DFT results

cubic RbIF6 in Fm-3m, No. 225 | DFT-r2SCAN | calculated energy gap: 4.61 eV